DFT results

According to DD-PBE0 on HSE06 geometries, N replacing C neighboring a C-site vacancy in 4H-silicon carbide [#186] (4H polytype, charge 0, spin 1/2, on the hexagonal site of C and the quasi-cubic site of C, about Cs symmetry, nucleus: Si with 4 C at 1.88 to 1.91 Å, 3.11 Å from the atom with the most spin, mean of 2 alike) (remark: the isotropic part lacks core polarization) has a Fermi-contact hyperfine coupling a for silicon-29 of -10.3 MHz and a b(²⁹Si) (A∥ = a + 2b) of -0.93 MHz.
According to DD-PBE0 on HSE06 geometries, Zn on Si's site next to interstitial H in diamond cubic Si [Fd-3m] (charge 0, spin 1/2, about C1 symmetry, nucleus: Si with 4 Si at 2.36 to 2.37 Å, 6.01 Å from the atom with the most spin) (remark: probably depends on the cell's size; the isotropic part lacks core polarization) has a Fermi-contact hyperfine coupling a for silicon-29 of -3.43 MHz and a b(²⁹Si) (A∥ = a + 2b) of -4.17 MHz.
At the DD-PBE0 on HSE06 geometries level, S replacing N in β-silicon nitride (charge -2, spin 1/2, on the N site with 3 Si at a mean 1.74 Å, about C1 symmetry, nucleus: Si with 4 N at 1.69 to 1.75 Å, 5.46 Å from the atom with the most spin) (remark: this charge is never the stable one; the isotropic part lacks core polarization) shows a Fermi-contact hyperfine coupling a for silicon-29 of -18.1 MHz and a b(²⁹Si) (A∥ = a + 2b) of -1.04 MHz.
According to PBEsol on HSE06 geometries, Ag on Si's site in alpha-quartz SiO2 [P3221] (charge -2, spin 1/2, about C2 symmetry, nucleus: Si with 4 O at 1.55 to 1.66 Å, 3.34 Å from the atom with the most spin, mean of 2 alike) (remark: the isotropic part lacks core polarization) has a Fermi-contact hyperfine coupling a for silicon-29 of -4.80 MHz and a b(²⁹Si) (A∥ = a + 2b) of -1.27 MHz.